Simulation summary

HSE06 predicts that Ta2Ir2InSb [I-42d] has a computed band gap of 1.40 eV.